First-principles data

crystal  space group  case  method  remark  result
NbWMo  P3m1  -  GGA-PBEsol  -  near-Fermi-level density of states (DOS, window half-width ≈ 0.2 eV) 0.491 states/eV per atom; mean carrier speed at the Fermi energy 7.703 10⁵ m/s; Drude plasma energy ħω_p averaged over directions 7.888 eV; intraband plasma energy for polarisation parallel to the basal plane 7.856 eV; Drude plasma frequency for light polarized along c 7.954 eV; bulk resistivity × MFP, directional mean 7.353 10⁻¹⁶ Ω m²
potassium tin hydride (KSnH)  Ama2, orthorhombic  -2% equibiaxial strain in (001)  MN15-L  -  calculated lowest direct bandgap 0.268 eV
Sc3AlN4  R-3m  -1% biaxial strain in the (0001) plane  PET-OMat-S (machine-learned potential)  -  cell volume per atom 10.6 Å3/atom
magnesium mercury zinc selenide (MgHgZnSe₃)  P3m1, trigonal  -  r2SCANh  -  calculated lowest direct bandgap 1.274 eV
Sc₄Se₃SCl₄  Fmm2, orthorhombic  +2% equibiaxial strain in (001)  HSE06+D3(BJ)  -  calculated energy gap 2.47 eV
intermetallic Co₇Ga  Fm3̄m, cubic  -  GGA-PBEsol  -  magnetic moment 1.24 μB per atom
MgHgTe2  P3m1  -  MS-PBEl  -  cell volume per atom 35.0 Å3/atom
intermetallic Dy₂CuAu  Fm3̄m, cubic  strained +4.5% in shear between [110] and [001]  SevenNet-l3i5 (machine-learned potential)  -  strain energy 3.482 meV atom⁻¹; shear stress τ 1.119 GPa
La₂SbAs  P4/mmm, tetragonal  -  PET-OMAD-S (machine-learned potential)  -  cell volume per atom 31.5 Å3/atom
KCdPO4  I-4  -  GGA-PBEsol  doubtful  hole effective mass (harmonic mean over directions) 6.098 m0
intermetallic HfTaWMo  Pmmm, orthorhombic  -  vdW-DF2  -  heat of formation -0.02 eV atom⁻¹
InGa3NAs3  Cm  -  r2SCAN meta-GGA  -  heat of formation -0.23 eV atom⁻¹
Ca₃SrCl₄Br₄  Cm, monoclinic  -  r2SCAN meta-GGA  -  heat of formation -2.60 eV atom⁻¹
Al₂Te₃Se₂  Cm, monoclinic  -  r2SCAN+D4  -  relative permittivity εr (electronic contribution, averaged over directions) 10.51; n_avg (long-wavelength limit, mean over directions) 3.241
KGeAs  R3m, rhombohedral  -  PET-OMat-S (machine-learned potential)  -  elastic constant C44 16.07 GPa; isotropic Poisson ratio (VRH) 0.232; polycrystalline longitudinal elastic wave velocity vl 3.849 km/s; vt (polycrystal) 2.273 km/s; Debye temperature from elastic constants 245.8 K
Al₂AsSb  P4̄m2, tetragonal  -  SCAN+rVV10  -  cell volume per atom 25.8 Å3/atom